With r²SCAN+rVV10 with independent particles and HSE06's gap, at 589 nm, we obtain for tetragonal AlKH2F2 in P4/mmm, No. 123 (gap: HSE06, wavelength: 589, thickness: 500) a refractive index at 589 nm, if that lies below the direct gap of 1.53 and a birefringence at 589 nm, if that lies below the direct gap of 0.035.
Calculations on rhombohedral HfHgF6 in R-3, No. 148 (gap: own, wavelength: 589, thickness: 500) with r²SCAN with independent particles and r²SCAN's gap, at 589 nm yield a refractive index at 589 nm, if that lies below the direct gap of 1.60 and a birefringence at 589 nm, if that lies below the direct gap of 0.024.